{"compound": "tetragonal MoTi2Si2", "space_group": "P4/mbm", "method": "r2SCAN meta-GGA", "Mo quadrupolar coupling constant CQ (absolute value) [MHz]": 1.58, "highest nuclear quadrupole resonance frequency of molybdenum [MHz]": 0.475, "Vzz at the Si nucleus [×10²¹ V/m²]": -1.90, "EFG asymmetry parameter η at the Si site": 0.63}
{"compound": "orthorhombic Be2KAsH2", "space_group": "Cmcm", "method": "r2SCAN meta-GGA", "Be quadrupolar coupling constant CQ (absolute value) [MHz]": 0.250, "highest nuclear quadrupole resonance frequency of beryllium [MHz]": 0.127, "Vzz at the As nucleus [×10²¹ V/m²]": 2.46, "EFG asymmetry parameter η at the As site": 0.69, "As quadrupolar coupling constant CQ (absolute value) [MHz]": 18.5, "highest nuclear quadrupole resonance frequency of arsenic [MHz]": 9.97}